First-principles data

According to r2SCAN meta-GGA, cubic Ba6SnO8 (space group Fm-3m) has an effective mass of electrons of 0.43 mₑ.
According to HSE06+D3(BJ), C14H9I (space group Pnma) has an effective mass of electrons of 1.94 mₑ.
At the HSE06 hybrid DFT level, beta-germanium nitride (+2% biaxial strain in the (11-20) plane) shows an effective mass of electrons of 0.26 mₑ.
According to r2SCAN meta-GGA, rhombohedral CdPbSSe (space group R3m) has an effective mass of electrons of 0.67 mₑ.
At the r2SCAN meta-GGA level, Ba3SrNb2O9 (space group P-3m1) (+4.5% shear strain between [0001] and [11-20]) (remark: doubtful) shows an effective mass of electrons of 0.86 mₑ.
At the r²SCAN+D3(BJ) level, monoclinic WSSe (space group Pm) (+2.25% uniaxial strain along [001]) shows an effective mass of electrons of 0.49 mₑ.
At the HSE06 hybrid DFT level, monoclinic K2AgAuSe2 (space group C2/m) (on the lattice of K2AgAuS2) shows an effective mass of electrons of 0.38 mₑ.
According to DFT-LDA, an isolated sheet of NbSe2Cl2 (+2% uniaxial strain in its plane, at right angles to a shortest lattice vector, other dimensions held) has an effective mass of electrons of 1.41 mₑ.